DFT-PBEsol run on SnO2 in P3221 (remark: without LO-TO splitting) finished: ω_max(Γ) = 752 1/cm [experiment: SnO2 (rutile, P42/mnm): highest zone-centre phonon = 777 cm⁻¹ (single crystal, B2g mode)]